Simulation summary

Q: What does the study of doping limits (r2SCAN+rVV10, against HSE06's band edges) give for NaGaTe₂ [I4/mcm, tetragonal]?
A: The p-type dopability limit above the valence band edge is -0.24 eV and the CBM energy minus n-type Fermi-level pinning energy is -0.18 eV.

Q: What does the study of doping limits (r2SCAN, against HSE06's band edges) give for orthorhombic perovskite SrPbO₃?
A: The p-type dopability limit above the valence band edge is 1.07 eV and the CBM energy minus n-type Fermi-level pinning energy is -1.23 eV.

Task: estimate the the study of doping limits (r2SCAN+rVV10, against HSE06's band edges) result for Al₇Sb₂Te₈ [C2, monoclinic].
Answer: p-type dopability limit above the valence band edge 1.02 eV, CBM energy minus n-type Fermi-level pinning energy 0.74 eV and min(n-type doping limit below CBM, p-type doping limit above VBM) 0.74 eV

Q: What does the study of doping limits (r2SCAN, against HSE06's band edges) give for HfAl₄C₄ [P3̄m1, trigonal]?
A: The p-type dopability limit above the valence band edge is 0.11 eV and the CBM energy minus n-type Fermi-level pinning energy is -1.18 eV.

Q: What does the study of doping limits (r2SCAN, against HSE06's band edges) give for YCuZr₂O₆ [R3̄m, rhombohedral]?
A: The p-type dopability limit above the valence band edge is 1.19 eV and the CBM energy minus n-type Fermi-level pinning energy is 2.85 eV.

Q: What does the study of doping limits (r2SCAN+rVV10, against HSE06's band edges) give for MoSeS [P6̄m2, hexagonal]?
A: The p-type dopability limit above the valence band edge is -1.18 eV and the CBM energy minus n-type Fermi-level pinning energy is -1.33 eV.

Task: estimate the the study of doping limits (r2SCAN+rVV10, against HSE06's band edges) result for anti-K2NiF4-type Sr₄Sb₂O.
Answer: p-type dopability limit above the valence band edge -0.39 eV and CBM energy minus n-type Fermi-level pinning energy -0.69 eV

Q: What does the study of doping limits (r2SCAN, against HSE06's band edges) give for Mg₂₄HgZn₇O₃₂ [P4̄2m, tetragonal]?
A: The p-type dopability limit above the valence band edge is -1.23 eV and the CBM energy minus n-type Fermi-level pinning energy is 2.54 eV.

Task: estimate the the study of doping limits (r2SCAN, against HSE06's band edges) result for ordered Mg₀.₅Zn₀.₅As [Pca2₁, orthorhombic].
Answer: p-type dopability limit above the valence band edge -0.41 eV and CBM energy minus n-type Fermi-level pinning energy 0.25 eV

Task: estimate the the study of doping limits (r2SCAN+rVV10, against HSE06's band edges) result for AlSb [F-43m].
Answer: p-type dopability limit above the valence band edge -0.56 eV, CBM energy minus n-type Fermi-level pinning energy 0.00 eV and min(n-type doping limit below CBM, p-type doping limit above VBM) -0.56 eV

Task: estimate the the study of doping limits (r2SCAN, against HSE06's band edges) result for La3CuO3Se2 [P4/nmm].
Answer: p-type dopability limit above the valence band edge -0.56 eV and CBM energy minus n-type Fermi-level pinning energy 1.99 eV

Q: What does the study of doping limits (r2SCAN, against HSE06's band edges) give for CsLuO₂ [P6₃/mmc, hexagonal]?
A: The p-type dopability limit above the valence band edge is 0.24 eV and the CBM energy minus n-type Fermi-level pinning energy is 1.21 eV.

Q: What does the study of doping limits (r2SCAN, against HSE06's band edges) give for NaAg₂Mg₂Ga₃S₈ [P2, monoclinic]?
A: The p-type dopability limit above the valence band edge is 0.80 eV, the CBM energy minus n-type Fermi-level pinning energy is 1.15 eV and the min(n-type doping limit below CBM, p-type doping limit above VBM) is 0.80 eV.

Q: What does the study of doping limits (r2SCAN, against HSE06's band edges) give for B1 BaTe?
A: The p-type dopability limit above the valence band edge is -0.37 eV, the CBM energy minus n-type Fermi-level pinning energy is -1.50 eV and the larger of the doping-limit offsets E_C − E_lim(n) and E_lim(p) − E_V is -0.37 eV.

Task: estimate the the study of doping limits (r2SCAN, against HSE06's band edges) result for perovskite LaRhO₃.
Answer: p-type dopability limit above the valence band edge -1.36 eV and CBM energy minus n-type Fermi-level pinning energy 0.45 eV

Q: What does the study of doping limits (r2SCAN, against HSE06's band edges) give for Rb2ZnSnO4 [Pca21]?
A: The p-type dopability limit above the valence band edge is 1.13 eV and the CBM energy minus n-type Fermi-level pinning energy is -0.36 eV.

Task: estimate the the study of doping limits (r2SCAN+rVV10, against HSE06's band edges) result for Ba₂SrIn₂Se₆ [C2/m, monoclinic].
Answer: p-type dopability limit above the valence band edge 0.72 eV, CBM energy minus n-type Fermi-level pinning energy -0.30 eV and larger of the doping-limit offsets E_C − E_lim(n) and E_lim(p) − E_V 0.72 eV

Q: What does the study of doping limits (r2SCAN, against HSE06's band edges) give for BaYCuTe₃ [Cmcm, orthorhombic]?
A: The p-type dopability limit above the valence band edge is -0.26 eV and the CBM energy minus n-type Fermi-level pinning energy is 0.37 eV.

Q: What does the study of doping limits (r2SCAN+rVV10, against HSE06's band edges) give for rock-salt InN [Fm3̄m, cubic]?
A: The p-type dopability limit above the valence band edge is 0.51 eV and the CBM energy minus n-type Fermi-level pinning energy is -1.16 eV.

Task: estimate the the study of doping limits (r2SCAN, against HSE06's band edges) result for CsLu₉In₈Se₁₈ [C2/m, monoclinic].
Answer: p-type dopability limit above the valence band edge -0.31 eV and CBM energy minus n-type Fermi-level pinning energy 1.44 eV

Q: What does the study of doping limits (r2SCAN, against HSE06's band edges) give for Cs₃PS₄ [Pnma, orthorhombic]?
A: The p-type dopability limit above the valence band edge is 0.10 eV and the CBM energy minus n-type Fermi-level pinning energy is 0.69 eV.

Task: estimate the the study of doping limits (r2SCAN+rVV10, against HSE06's band edges) result for ordered Ga₀.₇₅Al₀.₂₅Sb₀.₂₅As₀.₇₅ [P3m1, trigonal].
Answer: p-type dopability limit above the valence band edge -1.23 eV and CBM energy minus n-type Fermi-level pinning energy -0.29 eV

Q: What does the study of doping limits (r2SCAN, against HSE06's band edges) give for mullite-type Bi₂Al₄O₉?
A: The p-type dopability limit above the valence band edge is 0.60 eV and the CBM energy minus n-type Fermi-level pinning energy is 0.77 eV.

Q: What does the study of doping limits (r2SCAN+rVV10, against HSE06's band edges) give for Cs₂TeS₂ [Cmc2₁, orthorhombic]?
A: The p-type dopability limit above the valence band edge is -0.63 eV.

Task: estimate the the study of doping limits (r2SCAN+rVV10, against HSE06's band edges) result for ordered Sn₀.₁Si₀.₉ [P2₁, monoclinic].
Answer: p-type dopability limit above the valence band edge -1.42 eV and CBM energy minus n-type Fermi-level pinning energy -0.94 eV

Q: What does the study of doping limits (r2SCAN+rVV10, against HSE06's band edges) give for Mo3O2S4 [Cm]?
A: The p-type dopability limit above the valence band edge is -1.48 eV and the CBM energy minus n-type Fermi-level pinning energy is -0.90 eV.

Task: estimate the the study of doping limits (r2SCAN+rVV10, against HSE06's band edges) result for TbIrSe₃ [Pnma, orthorhombic].
Answer: p-type dopability limit above the valence band edge -1.06 eV and CBM energy minus n-type Fermi-level pinning energy 0.66 eV

Task: estimate the the study of doping limits (r2SCAN+rVV10, against HSE06's band edges) result for Ba₂MgSe₃ [Pnma, orthorhombic].
Answer: p-type dopability limit above the valence band edge -0.20 eV and CBM energy minus n-type Fermi-level pinning energy -0.31 eV

Q: What does the study of doping limits (r2SCAN+rVV10, against HSE06's band edges) give for Y₆PtCl₁₀ [P1̄, triclinic]?
A: The p-type dopability limit above the valence band edge is -0.74 eV.

Task: estimate the the study of doping limits (r2SCAN+rVV10, against HSE06's band edges) result for CaSnSe₂ [I4₁/amd, tetragonal].
Answer: p-type dopability limit above the valence band edge -0.98 eV and CBM energy minus n-type Fermi-level pinning energy 0.69 eV

Q: What does the study of doping limits (r2SCAN+rVV10, against HSE06's band edges) give for AgI-IV?
A: The p-type dopability limit above the valence band edge is -0.12 eV and the CBM energy minus n-type Fermi-level pinning energy is 1.06 eV.

Task: estimate the the study of doping limits (r2SCAN+rVV10, against HSE06's band edges) result for ordered GeSe₀.₅S₀.₅ [R3m, rhombohedral].
Answer: p-type dopability limit above the valence band edge -0.56 eV and CBM energy minus n-type Fermi-level pinning energy 0.55 eV